DFT results

formula, space group, case, functional, remark, surface energy σ [J/m²]
ScZr2Ni2, P4/mbm, "(100) surface, 7.3 Å film", HSE12s, doubtful: it includes the strain energy of another functional's geometry, 1.67
InSc2Se, P6_3/mmc, "(11-20) face, 3.6 Å thick layer", PBEsol, -, 1.05
AlSiO3, P-31m, "(10-10) face, 16.4 Å thick layer", r2SCAN+D4, -, 1.72
HfSc2Ge2, P4/mbm, "(100) face, 14.2 Å thick layer", PBEsol, -, 2.01
CsCl-type AgLa, Pm-3m, "(110) face, 13.3 Å thick layer", MS0, doubtful: it includes the strain energy of another functional's geometry, 0.79
RuYO4, P2_1/c, "(001) face, 3.6 Å thick layer", PBEsol, doubtful: this method may have relaxed the cell to another structure than the given one, 1.07
MgCN2, R-3m, "(10-10) face, 7.5 Å thick layer", HISS, doubtful: it includes the strain energy of another functional's geometry, 1.47
Sn2HfMg, R-3m, "(10-10) face, 8.6 Å thick layer", r2SCAN+SOC, doubtful: it includes the strain energy of another functional's geometry, 0.87
Co6Ti7, R-3m, "(10-11) face, 8.3 Å thick layer", HSE06, doubtful: it includes the strain energy of another functional's geometry, 2.61
WTaGe, P-62m, "(10-10) face, 18.3 Å thick layer", r2SCAN+SOC, doubtful: it includes the strain energy of another functional's geometry, 2.52
InGaTe2, I4/mcm, "(101) surface, 10.4 Å film", SevenNet-0 (machine-learned potential), -, 0.24
V5Mo3, P4/mmm, "(110) surface, 8.5 Å film", r2SCAN, -, 2.73
Ti2HfSi2, P4/mbm, "(101) face, 6.0 Å thick layer", r2SCAN+SOC, doubtful: it includes the strain energy of another functional's geometry, 2.44
RhCo3, P63/mmc, "(0001) surface, 8.1 Å film", HSE06, doubtful: it includes the strain energy of another functional's geometry, 1.02
AlRu4Ta3, P4/mmm, "(110) face, 6.5 Å thick layer", r2SCAN+SOC, doubtful: it includes the strain energy of another functional's geometry, 2.51
BaCuAs, I41md, "(110) surface, 7.8 Å film", PBEsol, -, 0.66
SrBaGe2, Pmc2_1, "(010) face, 18.8 Å thick layer", PBEsol, -, 0.73
Al7Ag, R-3m, "(11-20) face, 5.7 Å thick layer", EAM (force field), -, 1.05
Ag9Cu, P4/m, "(110) surface, 4.5 Å film", HSE06, doubtful: it includes the strain energy of another functional's geometry, 0.95
InAu4Ca5, P4/mmm, "(110) face, 10.1 Å thick layer", HSE12s, doubtful: it includes the strain energy of another functional's geometry, 0.57
Sn2In3Ca3, Cmcm, "(010) face, 11.6 Å thick layer", PET-OMat-S (machine-learned potential), -, 0.39
ZnZr4Mg, P4/mmm, "(110) face, 4.4 Å thick layer", LDA, doubtful: it includes the strain energy of another functional's geometry, 1.78
Pd8Cr, I4/mmm, "(100) face, 8.2 Å thick layer", HSE03, not the ground state; doubtful: it includes the strain energy of another functional's geometry, 1.56
Sn6Cu3Co, P2_1/c, "(001) face, 13.7 Å thick layer", PBEsol, -, 0.88